compound & space group & system & method & result \\
\hline
LaYSc2O6 & Cm & +2.25% uniaxial strain along [100] & DFT (LDA) & calculated minimum vertical band gap 3.387 eV \\
cubic perovskite YAlO$_3$ & - & under an applied pressure of 7.5 GPa & DFT (r2SCAN) & electron effective mass 0.46 m_0 \\